{"formula": "amorphous In-Ga-Zn oxide (In:Ga:Zn = 4:1:1)", "case": "O atom (bonded to 2 In and 1 Ga; 2.61 Å from the defect) at an O vacancy with one H 2.5 Å away (charge -1; as H on metal; the missing O was bonded to 4 In; the metals nearest to the vacant site are In at 1.9 Å, In at 2.0 Å, In at 2.0 Å, In at 2.4 Å and In at 3.7 Å)", "xc": "r2SCAN", "remark": "such values missed their lab check; a learned potential made the glass; the structure isn't a minimum in HSE06; it may ionize in a larger cell; metals trap two of the electrons, and in HSE06 such forms are almost never as stable as charge +1; includes a lasting rearrangement of the glass", "¹⁷O quadrupole coupling C_Q (eQV_zz/h) [MHz]": 5.10, "η_Q": 0.26}
{"formula": "amorphous In-Ga oxide (In:Ga = 2:1)", "case": "O atom (bonded to 1 In and 3 Ga at 1.90 to 2.19 Å), defect-free, quenched sample 7", "xc": "HSE06 on r²SCAN geometries", "remark": "such values missed their lab check; a learned potential made the glass", "¹⁷O quadrupole coupling C_Q (eQV_zz/h) [MHz]": 2.15}
{"formula": "a-GaZnO (Ga:Zn = 5:1)", "case": "O atom (bonded to 2 Ga and 1 Zn; 2.68 Å from the defect) at an O vacancy holding one H (charge +1; as H on metal; the missing O was bonded to 2 Ga and 1 Zn; nearest metals Ga at 1.7 Å, Zn at 2.0 Å, Ga at 2.5 Å, Ga at 2.8 Å and Ga at 3.2 Å)", "xc": "r2SCAN", "remark": "such values missed their lab check; a learned potential made the glass", "¹⁷O quadrupole coupling C_Q (eQV_zz/h) [MHz]": 5.68, "η_Q": 0.55}
{"formula": "amorphous InGaZnO4 of low density (5.53 g/cm³)", "case": "O atom (bonded to 2 In, 1 Ga and 1 Zn; 3.95 Å from the defect) at an O vacancy with one H 2.5 Å away (charge -1; as H on metal; the missing O was bonded to 4 In; the metals nearest to the vacant site are In at 1.9 Å, In at 2.0 Å, In at 2.5 Å, In at 2.7 Å and Ga at 3.6 Å)", "xc": "r2SCAN", "remark": "such values missed their lab check; a learned potential made the glass; metals trap two of the electrons, and in HSE06 such forms are almost never as stable as charge +1; includes a lasting rearrangement of the glass; the sign means little, as η is near 1", "¹⁷O quadrupole coupling C_Q (eQV_zz/h) [MHz]": 2.47, "η_Q": 0.94}
{"formula": "a-InZnO (In:Zn = 5:1)", "case": "O atom (bonded to 3 In; 2.72 Å from the defect) at interstitial H (charge +1; as a hydroxyl; nearest metals In at 2.6 Å, In at 2.6 Å, In at 2.6 Å, In at 2.8 Å and In at 3.4 Å)", "xc": "r2SCAN", "remark": "such values missed their lab check; a learned potential made the glass", "¹⁷O quadrupole coupling C_Q (eQV_zz/h) [MHz]": 4.82, "η_Q": 0.16}
{"formula": "In-Ga-Zn oxide (amorphous, 1:4:1 metal atomic ratio)", "case": "O atom (bonded to 1 In and 2 Ga at 1.87 to 2.18 Å), quenched structure 5, no defects", "xc": "r2SCAN", "remark": "such values missed their lab check; a learned potential made the glass", "¹⁷O quadrupole coupling C_Q (eQV_zz/h) [MHz]": 5.63, "η_Q": 0.34}
{"formula": "amorphous In-Ga-Zn oxide (In:Ga:Zn = 3:2:1)", "case": "O atom (bonded to 3 In at 2.09 to 2.14 Å), defect-free, quenched sample 4", "xc": "r2SCAN", "remark": "such values missed their lab check; a learned potential made the glass", "¹⁷O quadrupole coupling C_Q (eQV_zz/h) [MHz]": 4.79, "η_Q": 0.48}
{"formula": "In-Ga-Zn oxide (amorphous, 2:1:2 metal atomic ratio)", "case": "O atom (bonded to 3 In; 3.87 Å from the defect) at an O vacancy with one H 3.5 Å away (charge -1; as H on metal; the missing O was bonded to 1 In, 1 Ga and 1 Zn; the metals nearest to the vacant site are Zn at 1.7 Å, In at 1.9 Å, In at 2.4 Å, Zn at 3.3 Å and In at 3.4 Å)", "xc": "LAK on r²SCAN geometries", "remark": "such values missed their lab check; a learned potential made the glass; it may ionize in a larger cell; metals trap two of the electrons, and in HSE06 such forms are almost never as stable as charge +1", "¹⁷O quadrupole coupling C_Q (eQV_zz/h) [MHz]": -2.63}
{"formula": "a-GaZnO (Ga:Zn = 1:2)", "case": "O atom (bonded to 1 Ga and 3 Zn; 3.69 Å from the defect) at an O vacancy (charge +2; the missing O was bonded to 4 Zn; nearest metals Zn at 2.4 Å, Zn at 2.5 Å, Zn at 2.7 Å, Zn at 2.8 Å and Zn at 3.2 Å)", "xc": "LAK on r²SCAN geometries", "remark": "such values missed their lab check; a learned potential made the glass", "¹⁷O quadrupole coupling C_Q (eQV_zz/h) [MHz]": 2.39}
{"formula": "a-GaZnO (Ga:Zn = 2:1)", "case": "O atom (bonded to 1 Ga and 3 Zn; 3.07 Å from the defect) at an O vacancy holding two H (charge +2; as one H on metal and a hydroxyl; the missing O was bonded to 2 Ga and 2 Zn; nearest metals Ga at 1.7 Å, Ga at 2.3 Å, Zn at 2.4 Å, Zn at 2.5 Å and Ga at 3.5 Å)", "xc": "HSE06 on r²SCAN geometries", "remark": "such values missed their lab check; a learned potential made the glass", "¹⁷O quadrupole coupling C_Q (eQV_zz/h) [MHz]": -1.99}
{"formula": "a-InZnO (In:Zn = 2:1)", "case": "O atom (bonded to 2 In and 2 Zn; 3.98 Å from the defect) at interstitial H (charge -1; as a hydroxyl; nearest metals In at 2.4 Å, In at 2.5 Å, Zn at 2.6 Å, In at 2.7 Å and In at 2.8 Å)", "xc": "LAK on r²SCAN geometries", "remark": "such values missed their lab check; a learned potential made the glass; it may ionize in a larger cell; metals trap two of the electrons, and in HSE06 such forms are almost never as stable as charge +1; includes a lasting rearrangement of the glass", "¹⁷O quadrupole coupling C_Q (eQV_zz/h) [MHz]": 2.21}
{"formula": "In-Ga-Zn oxide (amorphous, 1:3:6 metal atomic ratio)", "case": "O atom (bonded to 1 In and 2 Zn; 3.44 Å from the defect) at interstitial H (charge -1; as a hydroxyl; nearest metals Ga at 2.3 Å, Zn at 2.3 Å, Zn at 2.6 Å, Zn at 2.7 Å and Zn at 2.8 Å)", "xc": "r2SCAN", "remark": "such values missed their lab check; a learned potential made the glass; metals trap two of the electrons, and in HSE06 such forms are almost never as stable as charge +1", "¹⁷O quadrupole coupling C_Q (eQV_zz/h) [MHz]": 4.73, "η_Q": 0.05}
{"formula": "a-InGaO (In:Ga = 1:2)", "case": "O atom (bonded to 2 In and 2 Ga; 2.42 Å from the defect) at an O vacancy holding one H (charge -1; as H on metal; the missing O was bonded to 1 In and 2 Ga; nearest metals Ga at 1.5 Å, In at 1.6 Å, Ga at 2.3 Å, Ga at 3.3 Å and In at 3.4 Å)", "xc": "HSE06 on r²SCAN geometries", "remark": "such values missed their lab check; a learned potential made the glass; metals trap two of the electrons, and in HSE06 such forms are almost never as stable as charge +1", "¹⁷O quadrupole coupling C_Q (eQV_zz/h) [MHz]": 2.50}
{"formula": "a-GaZnO (Ga:Zn = 1:5)", "case": "O atom (bonded to 1 Ga and 2 Zn; 3.09 Å from the defect) at an O vacancy (charge 0; the missing O was bonded to 1 Ga and 3 Zn; nearest metals Zn at 1.4 Å, Zn at 1.8 Å, Zn at 1.9 Å, Ga at 3.0 Å and Zn at 3.4 Å)", "xc": "LAK on r²SCAN geometries", "remark": "such values missed their lab check; a learned potential made the glass; includes a lasting rearrangement of the glass", "¹⁷O quadrupole coupling C_Q (eQV_zz/h) [MHz]": -4.22}
{"formula": "In-Ga-Zn oxide (amorphous, 1:2:1 metal atomic ratio)", "case": "O atom (bonded to 2 In and 1 Zn at 1.98 to 2.10 Å), quenched structure 5, no defects", "xc": "HSE06 on r²SCAN geometries", "remark": "such values missed their lab check; a learned potential made the glass", "¹⁷O quadrupole coupling C_Q (eQV_zz/h) [MHz]": 5.92}
{"formula": "a-InGaO (In:Ga = 3:1)", "case": "O atom (bonded to 4 In; 3.46 Å from the defect) at an O vacancy (charge 0; the missing O was bonded to 4 In; nearest metals In at 1.7 Å, In at 2.2 Å, In at 2.4 Å, In at 2.8 Å and In at 3.3 Å)", "xc": "LAK on r²SCAN geometries", "remark": "such values missed their lab check; a learned potential made the glass; it may ionize in a larger cell", "¹⁷O quadrupole coupling C_Q (eQV_zz/h) [MHz]": 2.10}
{"formula": "amorphous In-Zn oxide (In:Zn = 1:3)", "case": "O atom (bonded to 2 In and 2 Zn; 3.89 Å from the defect) at an O vacancy holding two H (charge +2; as one H on metal and a hydroxyl; the missing O was bonded to 3 In and 1 Zn; nearest metals Zn at 1.7 Å, In at 2.0 Å, In at 2.6 Å, In at 3.0 Å and In at 3.6 Å)", "xc": "HSE06 on r²SCAN geometries", "remark": "such values missed their lab check; a learned potential made the glass", "¹⁷O quadrupole coupling C_Q (eQV_zz/h) [MHz]": 1.99}
{"formula": "amorphous Ga-Zn oxide (Ga:Zn = 1:1)", "case": "O atom (bonded to 1 Ga and 3 Zn; 3.46 Å from the defect) at an O vacancy holding one H (charge -1; as H on metal; the missing O was bonded to 1 Ga and 3 Zn; nearest metals Zn at 1.7 Å, Ga at 1.7 Å, Zn at 1.8 Å, Zn at 2.1 Å and Zn at 3.7 Å)", "xc": "LAK on r²SCAN geometries", "remark": "such values missed their lab check; a learned potential made the glass; it may ionize in a larger cell; metals trap two of the electrons", "¹⁷O quadrupole coupling C_Q (eQV_zz/h) [MHz]": -1.71}
{"formula": "amorphous In2O3", "case": "O atom (bonded to 4 In at 2.10 to 2.27 Å), quenched structure 5, no defects", "xc": "r2SCAN", "remark": "such values missed their lab check; a learned potential made the glass", "¹⁷O quadrupole coupling C_Q (eQV_zz/h) [MHz]": 2.83, "η_Q": 0.47}
{"formula": "In-Ga-Zn oxide (amorphous, 2:1:3 metal atomic ratio)", "case": "O atom (bonded to 3 In and 1 Zn; 3.12 Å from the defect) at interstitial H (charge +1; as a hydroxyl; nearest metals In at 2.4 Å, Zn at 2.4 Å, Zn at 2.5 Å, Zn at 2.6 Å and Zn at 2.7 Å)", "xc": "LAK on r²SCAN geometries", "remark": "such values missed their lab check; a learned potential made the glass", "¹⁷O quadrupole coupling C_Q (eQV_zz/h) [MHz]": 1.75}
{"formula": "a-InZnO (In:Zn = 1:2)", "case": "O atom (bonded to 1 In and 4 Zn; 3.49 Å from the defect) at interstitial H (charge +1; as a hydroxyl; nearest metals Zn at 2.3 Å, Zn at 2.4 Å, Zn at 2.6 Å, Zn at 2.6 Å and Zn at 2.6 Å)", "xc": "LAK on r²SCAN geometries", "remark": "such values missed their lab check; a learned potential made the glass", "¹⁷O quadrupole coupling C_Q (eQV_zz/h) [MHz]": -1.47}
{"formula": "amorphous In-Ga-Zn oxide (In:Ga:Zn = 3:1:1)", "case": "O atom (bonded to 3 In and 1 Zn; 2.56 Å from the defect) at an O vacancy with one H 2.2 Å away (charge -1; as H on metal; the missing O was bonded to 4 In; the metals nearest to the vacant site are In at 1.8 Å, In at 2.0 Å, In at 2.4 Å, In at 2.6 Å and In at 3.7 Å)", "xc": "r2SCAN", "remark": "such values missed their lab check; a learned potential made the glass; it may ionize in a larger cell; metals trap two of the electrons, and in HSE06 such forms are almost never as stable as charge +1", "¹⁷O quadrupole coupling C_Q (eQV_zz/h) [MHz]": 2.45, "η_Q": 0.56}
{"formula": "amorphous In-Ga-Zn oxide (In:Ga:Zn = 1:1:4)", "case": "O atom (bonded to 3 Zn; 3.50 Å from the defect) at an O vacancy with one H 2.9 Å away (charge -1; as H on metal; the missing O was bonded to 4 Zn; the metals nearest to the vacant site are Zn at 1.1 Å, Zn at 1.6 Å, Zn at 2.2 Å, Zn at 3.2 Å and Zn at 3.3 Å)", "xc": "LAK on r²SCAN geometries", "remark": "such values missed their lab check; a learned potential made the glass; metals trap two of the electrons, and in HSE06 such forms are almost never as stable as charge +1; includes a lasting rearrangement of the glass", "¹⁷O quadrupole coupling C_Q (eQV_zz/h) [MHz]": 4.00}
{"formula": "amorphous In-Ga-Zn oxide (In:Ga:Zn = 2:3:1)", "case": "O atom (bonded to 2 In and 1 Zn; 3.06 Å from the defect) at an O vacancy holding one H (charge +1; as H on metal; the missing O was bonded to 3 In; nearest metals In at 2.0 Å, In at 2.1 Å, In at 2.4 Å, Ga at 3.1 Å and Zn at 3.3 Å)", "xc": "r2SCAN", "remark": "such values missed their lab check; a learned potential made the glass", "¹⁷O quadrupole coupling C_Q (eQV_zz/h) [MHz]": 5.68, "η_Q": 0.52}
{"formula": "In-Ga-Zn oxide (amorphous, 1:1:2 metal atomic ratio)", "case": "O atom (bonded to 1 Ga and 2 Zn; 2.64 Å from the defect) at an O vacancy with one H 4.3 Å away (charge -1; as H on metal; the missing O was bonded to 2 In and 2 Zn; the metals nearest to the vacant site are In at 1.7 Å, Zn at 1.9 Å, Zn at 2.0 Å, Zn at 2.6 Å and Zn at 3.3 Å)", "xc": "r2SCAN", "remark": "such values missed their lab check; a learned potential made the glass; it may ionize in a larger cell; metals trap two of the electrons, and in HSE06 such forms are almost never as stable as charge +1; includes a lasting rearrangement of the glass", "¹⁷O quadrupole coupling C_Q (eQV_zz/h) [MHz]": -4.42, "η_Q": 0.55}
{"formula": "In-Ga-Zn oxide (amorphous, 5:1:6 metal atomic ratio)", "case": "O atom (bonded to 2 In and 2 Zn at 1.95 to 2.16 Å), quenched structure 6, no defects", "xc": "HSE06 on r²SCAN geometries", "remark": "such values missed their lab check; a learned potential made the glass", "¹⁷O quadrupole coupling C_Q (eQV_zz/h) [MHz]": 1.98}
{"formula": "amorphous In-Ga-Zn oxide (In:Ga:Zn = 2:1:1)", "case": "O atom (bonded to 2 In and 2 Zn; 3.47 Å from the defect) at an O vacancy holding two H (charge 0; as two H on metals; the missing O was bonded to 3 In; nearest metals In at 1.9 Å, In at 2.1 Å, In at 2.3 Å, In at 3.1 Å and Ga at 3.4 Å)", "xc": "r2SCAN", "remark": "such values missed their lab check; a learned potential made the glass", "¹⁷O quadrupole coupling C_Q (eQV_zz/h) [MHz]": -0.92, "η_Q": 0.65}
{"formula": "a-InGaO (In:Ga = 1:1)", "case": "O atom (bonded to 1 In and 2 Ga; 2.75 Å from the defect) at interstitial H (charge +1; as a hydroxyl; nearest metals Ga at 2.4 Å, Ga at 2.4 Å, In at 2.8 Å, In at 2.9 Å and Ga at 3.0 Å)", "xc": "LAK on r²SCAN geometries", "remark": "such values missed their lab check; a learned potential made the glass; includes a lasting rearrangement of the glass", "¹⁷O quadrupole coupling C_Q (eQV_zz/h) [MHz]": 5.15}
{"formula": "In-Ga-Zn oxide (amorphous, 10:1:1 metal atomic ratio)", "case": "O atom (bonded to 4 In at 2.05 to 2.29 Å), quenched structure 6, no defects", "xc": "r2SCAN", "remark": "such values missed their lab check; a learned potential made the glass", "¹⁷O quadrupole coupling C_Q (eQV_zz/h) [MHz]": 1.58, "η_Q": 0.74}
{"formula": "amorphous Ga2O3", "case": "O atom (bonded to 3 Ga; 3.44 Å from the defect) (the higher in coupling of 2 such) at an O vacancy (charge +2; the missing O was bonded to 3 Ga; nearest metals Ga at 2.1 Å, Ga at 2.2 Å, Ga at 3.0 Å, Ga at 3.1 Å and Ga at 3.3 Å)", "xc": "LAK on r²SCAN geometries", "remark": "such values missed their lab check; a learned potential made the glass", "¹⁷O quadrupole coupling C_Q (eQV_zz/h) [MHz]": 4.79}